First-principles data

La2InO2 [I4/mmm] | r²SCAN | energetic preference for ferromagnetism over the lowest-lying alternative ordering -26 meV per magnetic atom
orthorhombic Gd₂AgO₄ [Cmce, #64] | r²SCAN (remark: the magnetic order is undecided) | energetic preference for ferromagnetism over the lowest-lying alternative ordering -4.3 meV per magnetic atom
tetragonal Hf₃OsCu₂ [P4/mmm, #123] | r²SCAN | energetic preference for ferromagnetism over the lowest-lying alternative ordering -12 meV per magnetic atom
orthorhombic MgVO₃ [Cmcm, #63] | r2SCAN+U (remark: the magnetic order is undecided) | energetic preference for ferromagnetism over the lowest-lying alternative ordering -0.4 meV per magnetic atom
triclinic Na₃MoO₄ [P1̄, #2] | r2SCAN+U (remark: the magnetic order is undecided) | energetic preference for ferromagnetism over the lowest-lying alternative ordering 0.0 meV per magnetic atom
InIrO4 [P2/c] | r²SCAN | energetic preference for ferromagnetism over the lowest-lying alternative ordering -17.4 meV per magnetic atom